Compound, Symmetry, Functional, Remark, TlCuS–TlAgS mixing energy (P4/nmm endmembers as reference) [meV/atom]
tetragonal AgCuS₂Tl₂, P-4m2, SCAN+rVV10, doubtful: it includes the strain energy of another functional's geometry, 47.30